Calculated properties

crystal & symmetry & case & functional & remark & result \\
\hline
Cd$_3$Zr & Pm$\bar{3}$m & point defect Va$_\text{Cd}^{×}$, 32-site supercell & r²SCAN+D3(BJ)-ATM & - & mean density of states in a window of roughly ±0.4 eV centred on E$_F$ 0.752 states/eV per atom \\
Al$_3$Ga$_4$InN$_8$ & P3m1 & - & DFT-r2SCAN & - & calculated largest energy gap near the Fermi level 1.468 eV; calculated HOMO-LUMO energy gap ΔE$_{HL}$ 1.468 eV \\
Ni$_2$PtRu(110) surface & P4/mmm & 11.2 Å thick film & DFT-r2SCAN & - & mean density of states in a window of roughly ±0.2 eV centred on E$_F$ 1.188 states/eV per atom \\
CaMgP$_4$Si$_2$(100) surface & I$\bar{4}$ & 9.5 Å thick film & DFT-PBEsol & - & mean nearest-neighbor separation 2.318 Å; film thickness t from the outermost nuclear positions 9.415 Å; shortest nearest-neighbor distance 2.167 Å \\
Co$_2$Fe$_3$Si$_3$ & Cmmm & - & DFT-PBEsol & - & Voigt–Reuss–Hill shear modulus 97.98 GPa; polycrystalline Young's modulus (Hill) 259.7 GPa; highest Γ-point phonon frequency of the simulation cell 386.6 cm^-1; ν$_H$ 0.326; longitudinal acoustic velocity (polycrystalline average) 7.194 km/s; transverse sound velocity v$_t$ of the polycrystalline aggregate 3.659 km/s \\
O$_4$RhScZn & Imma & point defect Ru$_\text{Rh}$, on 1 of 4 sublattice sites & DFT (LDA) & doubtful: it includes the strain energy of another functional's geometry & substitutional energy 0.38 eV \\
Hf2CN & R3m & neutral Hf vacancy (next to 3 C and 1 N), 28-atom cell, from the pure elements & OFR2 & doubtful: it includes the strain energy of another functional's geometry & defect formation energy 5.68 eV \\
AuBaSbSe$_3$(010) surface & P2$_1$/m & 4.1 Å thick film & HISS+SOC & - & calculated E$_g$ 1.12 eV \\
GdKO$_3$Pd & C2/m & point defect Va$_\text{Gd}^{×}$, 36-site supercell & DFT-PBEsol & - & mean outward displacement of first-shell atoms from the defect site 0.261 Å; largest displacement of a host atom 0.341 Å \\
Ca$_3$Sr$_4$Zn$_2$(010) surface & C2/m & 6.3 Å thick film & DFT-r2SCAN & - & mean nearest-neighbor separation 3.237 Å; film thickness t from the outermost nuclear positions 4.880 Å; shortest nearest-neighbor distance 3.071 Å \\
Tl2Se5 & C2/m & (110) surface, 12.3 Å film & DFT-HSE06 & - & calculated smallest valence-to-conduction band gap at the same k-point 1.528 eV \\
Ge$_9$SiSn$_6$ & Cm & - & DFT-PBEsol & doubtful: it relaxed to a cell whose proportions differ from the given one's by over 8% & mean density of states in a window of roughly ±0.4 eV centred on E$_F$ 0.144 states/eV per atom \\
Cr$_4$Fe(010) surface & C2/m & 8.0 Å thick film & DFT-PBEsol & - & mean nearest-neighbor separation 2.346 Å; film thickness t from the outermost nuclear positions 5.918 Å; shortest nearest-neighbor distance 2.322 Å \\
AlInZr$_6$ & P4/mmm & point defect Pb$_\text{In}$, on 1 of 4 sublattice sites & DFT-PBEsol & - & substitutional energy 0.31 eV \\
Sr2MgS3 & P-3m1 & (10-10) surface, 3.5 Å film & r²SCAN+D3(BJ) & - & γ$_{surf}$ 1.12 J m⁻² \\
Ta5Nb3Co8 & Cm & - & r²SCAN+rVV10 & - & mean density of states in a window of roughly ±0.4 eV centred on E$_F$ 0.610 states/eV per atom \\
Na$_{10}$OPd$_5$S$_9$ & P1 & intermediate pair configuration & vdW-DF-cx & doubtful: it includes the strain energy of another functional's geometry & energy change ΔE on forming the pair from isolated defects -0.103 eV \\
TiRh6Al5 & Cmmm & - & DFT-r2SCAN & - & mean density of states in a window of roughly ±0.4 eV centred on E$_F$ 0.445 states/eV per atom \\
Mg2Au2Ag3 & C2/m & - & PET-OMAD-S (machine-learned potential) & - & bulk modulus 99 GPa \\
BiPdTe(001) surface & P2$_1$3 & 6.6 Å thick film & r²SCAN+SOC & doubtful: it includes the strain energy of another functional's geometry & γ$_{surf}$ 0.40 J m⁻² \\
Al$_2$CrGa & I4/mmm & point defect Ga$_\text{Cr}^{×}$, 32-atom supercell, elemental reference states & DFT-HSE06 & doubtful: it includes the strain energy of another functional's geometry & defect formation energy 1.78 eV \\
BaAg2InSe4 & I-42m & (100) surface, 10.8 Å film & DFT-HSE06 & - & calculated E$_g$ 0.00 eV \\
C$_2$Ge$_5$Si$_5$Sn$_2$ & P1 & point defect Ge$_\text{Si}^{×}$ (site 3 of 5), 28-site supercell & DFT-PBEsol & - & mean density of states in a window of roughly ±0.4 eV centred on E$_F$ 0.145 states/eV per atom \\
HfS2 & - & Zr substituting for Hf in a sheet, 1 in 16 & DFT-HSE06 & - & CBM depth below vacuum 5.09 eV \\